DFT results

C40 tantalum disilicide (space group P6_422), (11-21)-oriented surface by the study of adsorption in BEEF-vdW (on RPBE's structures) -> BEEF-vdW error estimate for E_ads(O) 0.37 eV
Ti3Ge (space group I-4), (110)-oriented surface by the study of adsorption in BEEF-vdW (on RPBE's structures) -> BEEF-vdW error estimate for E_ads(O) 0.26 eV
Ta4CN (space group C2/m), (100)-oriented surface, slab: large by the study of adsorption in BEEF-vdW (on RPBE's structures) -> BEEF-vdW error estimate for E_ads(O) 0.32 eV
C11b FeAl2, (001)-oriented surface by the study of adsorption in BEEF-vdW (on RPBE's structures) -> BEEF-vdW error estimate for E_ads(O) 0.37 eV, BEEF-vdW error estimate for E_ads(N) 0.33 eV, spread of the difference between the N* and O* binding energies across the BEEF-vdW ensemble 0.27 eV